DFT results

Compound & Symmetry & Case & Theory & CBM effective mass [m_e] \\
\hline
cubic ordered Ba$_{0.5}$Sr$_{0.5}$TiO$_3$ & Fm$\bar{3}$m, #225 & +1% strain applied along the [110] axis & DFT (LDA) & 0.55 \\